Simulation summary

We ran r2SCAN+SOC on neutral interstitial Cu in MoCu3Te4 [No. 215] (32-atom supercell, referenced to the pure elements) (remark: doubtful: it includes the strain energy of another functional's geometry) and found that its formation energy E_f is 0.80 eV.

When BiSbSeTe2 [No. 10] is calculated with r2SCAN+D3(BJ), the m_e* is 0.10 m_e.

We ran MS0 on BaZnO2(110) surface [No. 33] (9.6 Å thick film) (remark: doubtful: it includes the strain energy of another functional's geometry) and found that its E_surf is 0.67 J m-2.

When Mg2Pd5Ag4Au [No. 8] is calculated with SevenNet-l3i5 (machine-learned potential), the incompressibility is 110 GPa.

When a sheet of CrGa2S4 [P-3m1] (1 layer) is calculated with OFR2 (remark: doubtful), the WF is 3.63 eV.

We ran HSE06 hybrid DFT on Zr2AgIn(110) surface [No. 123] (4.4 Å thick film) and found that its WF is 3.89 eV.

We ran r2SCAN meta-GGA on CdSn3Te4 [No. 123] and found that its electronic DOS in a window of about ±0.4 eV centered on the Fermi energy is 0.151 states/eV per atom.

We ran PBEsol+DMFT on FeSn2 [I4/mcm] (remark: not the ground state) and found that its maximum PM-phase persistent d-shell moment is 1.186 μ_B and its largest instantaneous d-shell magnetic moment is 2.009 μ_B.